| compound | case | theory | remark | quadrupole coupling C_Q of ⁷¹Ga [MHz] |
|---|---|---|---|---|
| a-InGaZnO$_{4}$ | Ga atom (bonded to 4 O; 2.97 Å from the defect) at interstitial H (charge -1; as H on metal; nearest metals Zn at 1.7 Å, Zn at 1.8 Å, Ga at 3.0 Å, Ga at 3.0 Å and Zn at 3.2 Å) | HSE06 on r2SCAN geometries | such values missed their lab check; a learned potential made the glass; usually not the lowest form at this charge | 14.4 |